{"compound": "YPt2Pd", "space_group": "Cmmm", "method": "HSE06", "theoretical bandgap [eV]": 0.00}